Computed values

Experimentally, TiS2 (P-3m1) has a density of 3.22 g/cm³ (293 K). When titanium disulfide in P6_3mc, #186 is calculated with r²SCAN+D4, the mass density is 3.12 g/cm3 and the energy above the convex hull of competing phases is 5 meV/atom.

When Au3InBi in Cc, #9 is calculated with r²SCAN+rVV10, the cell volume per atom is 22.3 Å^3/atom.

When BeGeCl4 in P2_1/m, #11 is calculated with hybrid DFT (HSE06), the calculated electronic band gap is 4.19 eV.

When RhPtSb in Pnma is calculated with DFT (PBEsol), the formation energy is -0.28 eV atom⁻¹.

When Li2GeTeO6 in R3, #146 is calculated with DFT (r2SCAN), the total magnetic moment per atom is 0.00 Bohr magnetons per atom.

As measured, Ba2SiO4 (Pnma) has a formation enthalpy of -3.3874 eV/atom (298 K). When orthorhombic Ba2SiO4 in Pnma is calculated with DFT (r2SCAN), the formation energy is -3.26 eV atom⁻¹.

We ran VASP (PBEsol with hybrid band edges) on Ge grown at 900 °C and doped with Ga to 10^16.7 cm⁻³ (remark: in holes, at the solubility limit) and found that its log10 doping limit (cm⁻³) is 20.67.

When SnS, doped with 10^19.05 cm⁻³ Na, grown at 350 °C with anion share 1 is calculated with VASP (PBEsol with hybrid band edges) (remark: an upper limit), the log₁₀(compensating charge density/cm⁻³) is 12.

When Au2ICl in Cmme is calculated with r²SCAN+rVV10, the mass density is 8.18 g/cm3 and the E_coh per atom is 2.76 eV atom⁻¹.

As measured, K2BaSnTe4 (cubic) has a density of 4.745 g/cm³ (single crystal, calculated from X-ray cell). We ran r²SCAN+rVV10 on K2BaSnTe4 in I-42m, #121 and found that its mass density is 4.77 g/cm3, its energy above the convex hull of competing phases is 2 meV/atom and its E_coh per atom is 3.35 eV atom⁻¹.

We ran r²SCAN+D4 on a (01-12) slab of CdI2-type germanium diiodide in P-3m1, #164 and found that its specific surface energy is 0.16 J m⁻².

When Ti on nitride planes Al·Al·Al·Ga·Al·Al·Al on GaN at −2.15% strain, In in channel plane 2 is calculated with DFT (PBEsol) (remark: planes in order from the GaN), the ns is 19.4 10¹²/cm², the avg. barrier height is 1.37 eV, the minimum nitride-plane buckling is 0.60 Å and the depth of the electron gas is 3.62 Å.

When BaPb2Tm6S12 in P-6 is calculated with DFT (r2SCAN), the formation energy is -2.07 eV atom⁻¹.

We ran r²SCAN+rVV10 on a (0001) slab of Cd2SCl2 in P-3m1, #164 and found that its specific surface energy is 0.11 J m⁻².

When Cs2Ag2IBr3 in Amm2, #38 is calculated with r²SCAN+rVV10, the calculated electronic band gap is 2.33 eV.

As measured, Pd(NO3)2 (phase not stated) has a formation enthalpy of -272 kJ/mol (298 K, anhydrous). When palladium nitrate in P2_1/c, #14 is calculated with r²SCAN+rVV10, the formation energy is -0.35 eV atom⁻¹.

When YZrRh2 in Pm-3m, #221 is calculated with r²SCAN+rVV10, the cell volume per atom is 18.6 Å^3/atom.

When Al3AsSe3 in Cm, #8 is calculated with HSE06+D3, the ε(0) is 8.6.

When a hydrogen interstitial defect in VRe2Si2 in I4/mmm, #139 is calculated with DFT (r2SCAN), the binding energy of an extra hydrogen atom to the host lattice is -0.70 eV, the volume change on inserting one H atom is 3.8 Å³ and the change in total cell magnetisation on addition of one hydrogen atom is 1.14 Bohr magnetons.

When Ra3Ga2O5Br2 in I4/mmm, #139 is calculated with r²SCAN+rVV10, the cell volume per atom is 19.0 Å^3/atom.

When RbBiRh2O6 in R-3 is calculated with DD-r²SCANH with spin-orbit coupling, the calculated electronic band gap is 2.11 eV.

We ran DFT (r2SCAN) on neptunium trioxide in I4/mcm, #140 and found that its mass density is 6.60 g/cm3 and its E_coh per atom is 6.19 eV atom⁻¹.

We ran BEEF-vdW on Sc3TiAs4 in Pm-3m, #221 (compare: mixture) and found that its BEEF-vdW formation energy is -1.176 eV atom⁻¹, its BEEF-vdW ensemble standard deviation of the formation energy is 0.186 eV atom⁻¹, its uncertainty in the energy above the competing-phase mixture is 8 meV/atom and its fraction of the ensemble in which it is lower in energy than the mixture of competing phases is 0.0 %.

When a (101) slab of ErTcSi in Pnma, #62 is calculated with RPBE, the nitrogen adsorption energy calculated with the RPBE functional is -1.66 eV.

When a (10-12) slab of AcPdAs in P6_3/mmc, #194 is calculated with DFT (r2SCAN), the specific surface energy is 0.93 J m⁻².

When CaPd3 in Pm-3m, #221 is calculated with BEEF-vdW, the formation energy is -0.55 eV atom⁻¹.

We ran DFT (r2SCAN) on Tl2SnO3 in C2/m, #12 and found that its ion-clamped dielectric constant (r²SCAN) is 6.41.

We ran our DFT code (PBEsol) on SiC: 4H-SiC with 2 N added and 3 C removed, in charge state +2, structure 80286e and found that its ΔE vs. initial structure is 0.06 eV.

We ran DFT (r2SCAN) on NaMg2Hf2C in P-3m1, #164 and found that its total magnetic moment per atom is 0.00 Bohr magnetons per atom.

In experiments on CaMoO4 (I41/a), the density is 4.35 g/cm³ (tetragonal, 298 K). We ran r²SCAN+rVV10 on powellite (calcium molybdate) and found that its mass density is 4.34 g/cm3, its energy above the convex hull of competing phases is -207 meV/atom and its E_coh per atom is 6.06 eV atom⁻¹.

When the (10-1) surface of Na3RhF6 in P21/c is calculated with r²SCAN+rVV10, the ionization potential (IP) is 5.03 eV.

When a hydrogen interstitial defect in Nd3Lu4Mg13 in R3m, #160 is calculated with DFT (r2SCAN) (remark: 4f moments left out), the binding energy of an extra hydrogen atom to the host lattice is 0.53 eV, the volume change on inserting one H atom is -0.1 Å³ and the change in total cell magnetisation on addition of one hydrogen atom is 0.00 Bohr magnetons.